Calculated properties

intermetallic Ag2SnBi (Pbcm); r2SCAN+rVV10; average Bader volume per Ag atom 20.5 Å³; average Bader volume per Sn atom 25.2 Å³; average Bader volume per Bi atom 29.6 Å³
MgGa2SiAs4 (I-42m); r²SCAN; average Bader volume per Mg atom 7.0 Å³; average Bader volume per Ga atom 17.0 Å³; average Bader volume per Si atom 13.3 Å³; average Bader volume per As atom 32.7 Å³
intermetallic Ca3Ni2Zn7 (R-3m); r²SCAN; average Bader volume per Ca atom 14.3 Å³; average Bader volume per Ni atom 15.8 Å³; average Bader volume per Zn atom 19.3 Å³
SrBiBSe4 (C2/m); r2SCAN+rVV10; average Bader volume per Sr atom 20.5 Å³; average Bader volume per Bi atom 25.8 Å³; average Bader volume per B atom 6.9 Å³; average Bader volume per Se atom 33.2 Å³
LiSi2B (P42/nmc); r²SCAN; average Bader volume per Li atom 3.3 Å³; average Bader volume per Si atom 15.2 Å³; average Bader volume per B atom 17.6 Å³
Ti2P (titanium phosphide) (Pnma); r²SCAN; average Bader volume per Ti atom 11.5 Å³; average Bader volume per P atom 21.1 Å³
ordered Mg0.5Zn0.5Ir2Ga (P4/mmm); r²SCAN; average Bader volume per Mg atom 4.6 Å³; average Bader volume per Ir atom 19.1 Å³; average Bader volume per Zn atom 9.4 Å³; average Bader volume per Ga atom 10.1 Å³
InCrSbO6 (P42nm); r2SCAN+U; average Bader volume per In atom 11.1 Å³; average Bader volume per Cr atom 7.0 Å³; average Bader volume per Sb atom 9.1 Å³; average Bader volume per O atom 12.4 Å³
ordered Ca2Mg0.5Zn2.5 (P4/mmm); r²SCAN; average Bader volume per Ca atom 15.3 Å³; average Bader volume per Mg atom 7.9 Å³; average Bader volume per Zn atom 32.1 Å³
Rb2Ti(PO4)2 (P-3); r²SCAN; average Bader volume per Rb atom 26.0 Å³; average Bader volume per Ti atom 6.8 Å³; average Bader volume per P atom 2.8 Å³; average Bader volume per O atom 16.0 Å³
CaLa2GaO (calcium lanthanum gallium oxide) (P4/mmm); r²SCAN; average Bader volume per Ca atom 15.0 Å³; average Bader volume per La atom 25.7 Å³; average Bader volume per Ga atom 40.8 Å³; average Bader volume per O atom 13.2 Å³
Ba4NTe (C2/c); r2SCAN+rVV10; average Bader volume per Ba atom 49.1 Å³; average Bader volume per N atom 23.0 Å³; average Bader volume per Te atom 55.0 Å³
BaLaCrTiO6 (Pmma); r2SCAN+U; average Bader volume per Ba atom 20.0 Å³; average Bader volume per La atom 17.7 Å³; average Bader volume per Cr atom 7.2 Å³; average Bader volume per Ti atom 6.8 Å³; average Bader volume per O atom 11.7 Å³
CsSnBrCl2 (I4/mcm); r2SCAN+rVV10; average Bader volume per Cs atom 40.5 Å³; average Bader volume per Sn atom 21.7 Å³; average Bader volume per Br atom 40.8 Å³; average Bader volume per Cl atom 34.6 Å³
intermetallic Mg8Rh2Pd (C2/m); r²SCAN; average Bader volume per Mg atom 7.0 Å³; average Bader volume per Rh atom 45.6 Å³; average Bader volume per Pd atom 46.0 Å³
intermetallic NiPd2Cu6 (C2/m); r²SCAN; average Bader volume per Ni atom 11.2 Å³; average Bader volume per Pd atom 15.4 Å³; average Bader volume per Cu atom 11.3 Å³
NiCuAl (P63/mmc); r²SCAN; average Bader volume per Ni atom 16.4 Å³; average Bader volume per Cu atom 12.7 Å³; average Bader volume per Al atom 6.3 Å³
KTlCaCl6 (potassium thallium calcium chloride) (P-31c); r2SCAN+rVV10; average Bader volume per K atom 21.7 Å³; average Bader volume per Tl atom 17.6 Å³; average Bader volume per Ca atom 13.2 Å³; average Bader volume per Cl atom 35.3 Å³
intermetallic Mg3Ag2Ga2 (Immm); r²SCAN; average Bader volume per Mg atom 6.9 Å³; average Bader volume per Ag atom 30.8 Å³; average Bader volume per Ga atom 23.2 Å³
CoPd3 (P63/mmc); r²SCAN; average Bader volume per Co atom 11.0 Å³; average Bader volume per Pd atom 15.3 Å³
SrVF5 (strontium vanadium fluoride) (P21/c); r2SCAN+U; average Bader volume per Sr atom 16.4 Å³; average Bader volume per V atom 7.8 Å³; average Bader volume per F atom 13.9 Å³
intermetallic Mg2HfRh3 (P-3m1); r²SCAN; average Bader volume per Mg atom 5.2 Å³; average Bader volume per Hf atom 12.8 Å³; average Bader volume per Rh atom 23.3 Å³
Mo6Fe6C (molybdenum iron carbide) (Fd-3m); r²SCAN; average Bader volume per Mo atom 14.9 Å³; average Bader volume per Fe atom 11.4 Å³; average Bader volume per C atom 9.6 Å³
Ni3Sb(PO4)4 (Pm); r2SCAN+U; average Bader volume per Ni atom 8.8 Å³; average Bader volume per Sb atom 9.1 Å³; average Bader volume per P atom 2.8 Å³; average Bader volume per O atom 13.7 Å³